First-principles data

According to HSE06, KLuO2 in P63/mmc has a calculated band gap Eg of 5.51 eV.

At the r2SCAN+U level, YCuO3 in Pnma shows a calculated band gap Eg of 0.57 eV.

At the HSE06 level, ZnRh4O8 in F-43m (no spin) shows a calculated band gap Eg of 0.07 eV.

At the HSE06 level, CaGa2Se4 in C2/m shows a calculated band gap Eg of 2.14 eV.

According to HSE06+D3, Li2GaAlTe4 in I-4, No. 82 has a calculated band gap Eg of 2.40 eV.

At the r2SCAN level, ThPt63 in Fm-3m shows a calculated band gap Eg of 0.00 eV.

According to HSE06, Al32SbN31 in P-43m, No. 215 has a calculated band gap Eg of 2.22 eV.

According to HSE06, NbAsO4 in P21/c has a calculated band gap Eg of 4.13 eV.

At the r2SCAN level, LaAs2P3 in P21/m, No. 11 shows a calculated band gap Eg of 0.00 eV.

According to HSE06, YCu3P2 in P-3m1, No. 164 has a calculated band gap Eg of 0.00 eV.

According to r2SCAN, Bi4B6O15 in C2/c has a calculated band gap Eg of 3.88 eV.

According to HSE06, Zr5Ge2Bi2 in Cmce has a calculated band gap Eg of 0.00 eV.

According to r2SCAN, Mn2Co2Ni2SnGe in Pmmm, No. 47 has a calculated band gap Eg of 0.00 eV.

According to r2SCAN, Nd3Ni2In2Sn5 in Cmmm, No. 65 (remark: 4f levels left out) has a calculated band gap Eg of 0.00 eV.

According to HSE06, AgBi15O8F32 in P1, No. 1 has a calculated band gap Eg of 2.46 eV.

At the r2SCAN level, Pt3Au in R-3m shows a calculated band gap Eg of 0.00 eV.